Calculated properties

α-quartz GeO₂, F-F pair (F_O–F_O), charge state -1, total spin 1/2, approximate point group C1 | DD-PBE0 on HSE06 geometries (remark: this charge is never the stable one) | net spin on all the F atoms: 0.05 electrons | net spin on all the Ge atoms: 0.63 electrons | net spin on all the O atoms: 0.32 electrons
zircon-type HfSiO₄, Y-F pair (Y_Hf–F_O), charge state +1, total spin 1/2, point group approx. Cs | PBEsol on HSE06 geometries | net spin on all the F atoms: 0.00 electrons | net spin on all the Hf atoms: -0.02 electrons | net spin on all the O atoms: 1.04 electrons | net spin on all the Si atoms: -0.02 electrons | net spin on all the Y atoms: 0.00 electrons
hexagonal La2O3 [P-3m1], F on O's site next to Zr on La's site, charge -1, spin 1/2, on the O site with 6 La at a mean 2.73 Å, about C1 symmetry | PBEsol on HSE06 geometries (remark: the cell is far too small for this state) | net spin on all the F atoms: 0.00 electrons | net spin on all the La atoms: 0.58 electrons | net spin on all the O atoms: 0.41 electrons | net spin on all the Zr atoms: 0.01 electrons
monoclinic ZrO₂, N-F pair (N_O–F_O), defect charge +1, S = 1/2, O positions (3 × Zr, d_avg = 2.09 Å) and (3 × Zr, d_avg = 2.09 Å), ~C1 point symmetry | r2SCAN on HSE06 geometries (remark: this charge is never the stable one) | net spin on all the F atoms: 0.00 electrons | net spin on all the N atoms: 0.83 electrons | net spin on all the O atoms: 0.18 electrons | net spin on all the Zr atoms: -0.01 electrons
HfO₂ [Pca2₁], Y-F pair (Y_Hf–F_O), net charge -1, electron spin 1/2, host O site with 3 bonds to Hf averaging 2.10 Å, symmetry close to C1 | PBEsol on HSE06 geometries (remark: this charge is never the stable one; the electron may be partly the host's own) | net spin on all the F atoms: 0.01 electrons | net spin on all the Hf atoms: 0.63 electrons | net spin on all the O atoms: 0.36 electrons | net spin on all the Y atoms: 0.00 electrons
rutile TiO₂, Mg-F pair (Mg_Ti–F_O), charge state 0, total spin 1/2, approximate point group C1 | r2SCAN on HSE06 geometries (remark: this charge is never the stable one) | net spin on all the F atoms: 0.00 electrons | net spin on all the Mg atoms: 0.00 electrons | net spin on all the O atoms: 1.08 electrons | net spin on all the Ti atoms: -0.07 electrons